First-principles data

[rev-vdW-DF2] Ru(CH2CHCH2)2(cod) adsorbed on Ru(0001) precovered with 7.5 NH per nm², 1.59 nm² cell, cod: 1,5-cyclooctadiene (remark: the layer has a lower arrangement that the search missed): maximum Ru-C bond length within the adsorbate = 2.28 Å, d_max(C-C) within the adsorbate = 1.54 Å
[rev-vdW-DF2] Ru(dmbd)(CO)3 adsorbed on Al-terminated RuAl(100) precovered with 22.3 Ru per nm², 1.61 nm² cell, dmbd: 2,3-dimethylbutadiene (remark: an adsorbed state may be short-lived; it may split as it lands; the search may have missed a lower arrangement of the layer): maximum Ru-C bond length within the adsorbate = 2.27 Å, maximum C-O bond length within the adsorbate = 1.30 Å